triclinic C11H9F2N5OS (space group No. 2) by r2SCAN+rVV10 => mean electron effective mass 7.00 electron masses
orthorhombic Ba3Zn2(BO3)3F (space group No. 62) by r²SCAN => mean electron effective mass 0.53 electron masses